compound  space group  theory  theoretical Eg^dir − Eg (optimally tuned hybrid) [eV]
MgIn2O4  P4122  an optimally tuned hybrid (PBE-based, with a spin-orbit correction)  0.02
zirconium trisulfide (ZrS3)  P21/m, No. 11  an optimally tuned hybrid (PBE-based, with a spin-orbit correction)  0.08
Ga2GeTe  I-42d, No. 122  an optimally tuned hybrid (PBE-based, with a spin-orbit correction)  0.00
CdMg3Se4  Pmn21, No. 31  an optimally tuned hybrid (PBE-based, with a spin-orbit correction)  0.00